* bare Cu(111) slab, reaction Hf(NMe2)4 → C8H23HfN4* + H* (by C-H scission; Hf(NMe2)4 = tetrakis(dimethylamido)hafnium) at a full inhibitor layer of 3-hexyne (bound by hexyne → C6H9* + ½ H2; 2.7 per nm²), less one molecule per cell,, simulation cell cross-section 1.48 nm²: r²SCAN+rVV10 (remark: not checked against measurements; the inhibitors move aside, over an unknown barrier) reaction energy (from the separated reactants to the adsorbed products) -0.27 eV